{"formula": "SiO2 on Si(001) under 1.5% biaxial compression", "case": "Si atom (bonded to 4 Si at 2.34 to 2.56 Å; 2.1 Å from the defect's centre; 6.3 Å into the Si from the interface) at a Si vacancy (charge -2; 7.7 Å into the Si from the interface) in a stack", "xc": "HSE06 ΔSCF", "remark": "atoms' shifts narrowly missed their lab check; one small model of the interface; the frozen core made Si's shifts 12% too large in test molecules", "core-level Si 2p binding-energy shift (relative to the mean line inside the Si without the defect) [eV]": -0.96}